Computed values

IrMg3O6 (space group R3, No. 146); DFT-r2SCAN; largest site-resolved magnetic moment 1.14 μ_B; net magnetization 0.00 T; min(E_non-FM) − EFM -46.8 meV per magnetic atom
Be3Mn2Ge3 (space group P63/mcm, No. 193); DFT-r2SCAN; largest site-resolved magnetic moment 3.19 μ_B; net magnetization 0.00 T; absolute spin polarisation at the Fermi level 0.0 %; min(E_non-FM) − EFM -111.5 meV per magnetic atom
BiMn4KAs2 (space group P4mm, No. 99); r²SCAN+rVV10; largest site-resolved magnetic moment 4.01 μ_B; net magnetization 0.00 T; min(E_non-FM) − EFM -332 meV per magnetic atom
CrGdS3 (space group Pnma, No. 62); DFT-PBE; largest site-resolved magnetic moment 6.84 μ_B; net magnetization 0.48 T; min(E_non-FM) − EFM -18 meV per magnetic atom
Bi6GdTe2 (space group P-3m1, No. 164); DFT-r2SCAN; largest site-resolved magnetic moment 7.04 μ_B; net magnetization 0.00 T; absolute spin polarisation at the Fermi level 0.0 %; min(E_non-FM) − EFM 0.0 meV per magnetic atom
MnRbCs2F6 (space group I4/mmm, No. 139); r²SCAN+U (remark: the magnetic order is undecided); largest site-resolved magnetic moment 3.31 μ_B; net magnetization 0.24 T; min(E_non-FM) − EFM 0.0 meV per magnetic atom
RhFe3O6 (space group Pna21, No. 33); DFT-r2SCAN; largest site-resolved magnetic moment 3.67 μ_B; net magnetization 0.00 T; min(E_non-FM) − EFM -306 meV per magnetic atom
CuCo2O4 (space group Imma); DFT-r2SCAN (remark: the magnetic order is undecided); largest site-resolved magnetic moment 2.35 μ_B; net magnetization 0.00 T